{"compound": "C₂WZr", "space_group": "#166", "method": "r²SCAN", "magnetic moment per atom [μB per atom]": 0.00}